{"formula": "an O vacancy in amorphous InGaZnO4 of low density (4.75 g/cm³)", "case": "168-atom sample no. 5", "xc": "HSE06 + transition-state theory with r2SCAN prefactors", "remark": "a learned potential made the glass; not checked against measurements; corrected for the glass's own relaxation", "log D (base 10, D in cm²/s) for the +2 charge state at 100 °C": -20.8, "log D (base 10, D in cm²/s) for the +2 charge state at 200 °C": -16.7, "log D (base 10, D in cm²/s) for the +2 charge state at 300 °C": -14.0, "log D (base 10, D in cm²/s) for the +2 charge state at 400 °C": -12.1}